Computed values

compound; space group; method; remark; highest optical phonon frequency at Γ [cm^-1]
Sb2SO6; C2/c; r²SCAN; without LO-TO splitting; 1190